* RbVN2 (space group I-42d, tetragonal): r2SCAN computed bandgap 0.86 eV
* TiNb2Ga2 (space group P4/mbm), Zr substituting for Ti, 1 in 6: r2SCAN energy of substitution -0.07 eV